DFT results

Q: What does r2SCAN meta-GGA give for BeReYB3 in Pbam?
A: The ρ is 8.00 g/cm³, the ΔE vs. competing phases is 92 meV atom⁻¹, the cohesive energy (E_coh) is 6.19 eV atom⁻¹ and the electronic DOS g(EF) is 0.01 per eV per atom.

Q: What does G0W0@r²SCAN (with r²SCAN's spin-orbit coupling added) give for zinc-blende BeTe?
A: The minimum vertical band gap from one-shot GW with spin-orbit coupling is 4.74 eV and the computed G0W0+SOC direct–fundamental gap difference is 1.80 eV.

Q: What does r²SCAN+U, with HSE06's ε∞ give for HfNiO3 in R-3?
A: The highest Γ-point phonon frequency including LO–TO splitting is 696 cm-1.

Task: estimate the the Bethe-Salpeter equation (on r²SCAN's bands, from G0W0's gap) result for SiO4Se in Pnma (gap: G0W0).
Answer: computed first bright exciton energy (based on the G0W0 gap) 5.26 eV

Q: What does r²SCAN+U give for Cu2Ac2O5 in Ima2?
A: The average volume per atom is 14.1 Å^3/atom.

Q: What does phonons alone in PBEsol, with the spins held in order, at 300 K give for Ni4CoFe in C2/m?
A: The electron-phonon resistivity ρe-ph at T = 300 K is 2.14 μΩ-cm and the electron MFP for e-ph scattering ℓe-ph(300 K) is 70.3 nm.

Task: estimate the r2SCAN meta-GGA result for the (40-41) surface plane of NiFe3 in R-3m.
Answer: surface energy σ 2.58 J/m^2

Task: estimate the HSE06 hybrid DFT result for AlGa3N4 in P-43m.
Answer: average volume per atom 11.1 Å^3/atom

Task: estimate the HSE06 hybrid DFT result for VHfB4 in Pbam.
Answer: ρ 8.28 g/cm³

Task: estimate the AMSET without the carriers' screening of phonons (r²SCAN's bands fitted to HSE06's, with spin-orbit coupling) result for Sn2Mg7Sb2 in R-3m (temperature: 300, bands: hse06, carriers: electrons, doping: 19).
Answer: AMSET thermopower at n = 10¹⁹ cm⁻³ and T = 300 K -240 μV K⁻¹, maximum n-type power factor at 300 K (AMSET) 17.9 μW/(cm K²), maximum n-type power factor along the best axis at 300 K (AMSET) 23.4 μW/(cm K²), best-to-worst-axis S²σ ratio at 300 K from AMSET, at the electron concentration that maximizes the best-axis S²σ 3.7 and maximum figure of merit zT under electron doping at 300 K using an assumed lattice thermal conductivity 0.40

Q: What does r2SCAN meta-GGA give for Os2Pa in P63/mmc?
A: The signed spin polarisation of the current (majority +, minority −) is 0.00 %, the min. plasma freq. over all directions is 2.91 eV, the intraband plasma frequency maximised over crystal directions is 4.04 eV, the ρλ product is 15.8 10⁻¹⁶ Ω m², the ρλ along the best axis is 13.1 10⁻¹⁶ Ω m² and the ρλ along the worst axis is 17.6 10⁻¹⁶ Ω m².

Task: estimate the Meep, on PBEsol result for PbDy3B in Pm-3m (gap: HSE06, wavelength: 365, period: 100, width: 30, height: 150).
Answer: extinction ratio of the wire grid at 365 nm 37.2 dB and WGP transmittance at 365 nm 70 %

Q: What does r2SCAN meta-GGA give for Bi2Be2K in I4/mmm?
A: The average volume per atom is 25.5 Å^3/atom.

Q: What does r2SCAN meta-GGA give for MnSi6C5N2 in Cmc21?
A: The magnetization M is 0.00 μB per atom.

Task: estimate the r²SCAN+rVV10 result for the (11-20) surface of RbHg3Cd3GeAs3S12 in R3 (remark: may be polar).
Answer: surface energy σ 0.55 J/m^2

Task: estimate the r2SCAN meta-GGA result for La2PbO5 in Pnma.
Answer: average volume per atom 17.1 Å^3/atom

Q: What does r2SCAN meta-GGA give for Ti3N2S2 in R-3m?
A: The magnetization M is 0.00 μB per atom.

Q: What does r2SCAN meta-GGA give for NaC6 in P2/m?
A: The formation enthalpy is 0.03 eV atom⁻¹.

Q: What does Slack's formula on r²SCAN+U's elastic constants give for VTl2O3 in P21/m?
A: The κ_lat at 300 K from Slack's equation is 0.5 W/m·K.

Task: estimate the r2SCAN meta-GGA result for NiCo2Mn in Fm-3m.
Answer: formation enthalpy 0.02 eV atom⁻¹

Task: estimate the r2SCAN meta-GGA result for Sn3Li10Na2Sb in P4/mmm.
Answer: ρ 3.24 g/cm³, ΔE vs. competing phases 38 meV atom⁻¹, cohesive energy (E_coh) 2.34 eV atom⁻¹ and electronic DOS g(EF) 0.28 per eV per atom

Q: What does r²SCAN+U give for Ni13Zn3O16 in Pm-3n?
A: The formation enthalpy is -1.30 eV atom⁻¹.

Task: estimate the r2SCAN meta-GGA result for Ag2Cd2GaAlTe3Se3 in P1.
Answer: shear modulus 16 GPa and elastic modulus 44 GPa

Q: What does r2SCAN meta-GGA give for InPtNa3 in P-6m2?
A: The formation enthalpy is -0.23 eV atom⁻¹.